Computed values

monoclinic ordered Ge0.25Si0.75O2 [C2], +2% biaxial strain in (001), no Poisson relaxation
functional: RPBE
theoretical direct band gap: 4.827 eV

antifluorite Li2O, under 3 GPa
functional: HSE06@PBE
theoretical direct band gap: 7.411 eV

InP
functional: GW (G0W0 from PBE)
theoretical direct band gap: 1.038 eV
expt.: band gap 1.34 eV (zinc blende, 300 K)

monoclinic Sn2Ge2SSe3 [Pm], under 2 GPa
functional: PBEsol0
theoretical direct band gap: 1.899 eV

InAl3As4 [Cm]
functional: HSE
theoretical direct band gap: 2.083 eV

monoclinic K4P3Br3 [Cm], under 1.5 GPa
functional: HSE06@PBE
theoretical direct band gap: 2.344 eV

monoclinic InGa5N6 [Cm], +2% strain applied along the [100] axis
functional: GGA-PBEsol
theoretical direct band gap: 1.133 eV

rhombohedral CaAl2ZrO6 [R32]
functional: PBE0@PBE
theoretical direct band gap: 6.321 eV

Se [P3121]
functional: r²SCAN
theoretical direct band gap: 0.522 eV
expt.: Se (β, P21/c): band gap 1.74 eV

rhombohedral ScInAl2O6 [R3]
functional: revTPSS
theoretical direct band gap: 3.452 eV

C7Si [P3m1]
functional: PBE0@PBE
theoretical direct band gap: 5.307 eV

orthorhombic AgCuO [Cmme]
functional: GGA-PBEsol
theoretical direct band gap: 0.241 eV

tetragonal NaAlH4
functional: HSE06@PBE
theoretical direct band gap: 5.884 eV

orthorhombic Sb2Se3 [Pnma], +3% biaxial strain parallel to (100)
functional: r²SCAN
theoretical direct band gap: 1.107 eV
expt.: unstrained Sb2Se3 (Pnma): smallest direct gap 1.22 eV

CuAu-ordered In0.5Ga0.5P
functional: revPBE
theoretical direct band gap: 0.850 eV
expt.: In0.5Ga0.5P (alloy, F-43m): band gap 1.9 eV (298 K, direct, disordered, lattice-matched to GaAs, spectroscopic ellipsometry)

AlPb2NbO6 [Pmm2], on the lattice of ScPb2NbO6
functional: GGA-PBE
theoretical direct band gap: 2.236 eV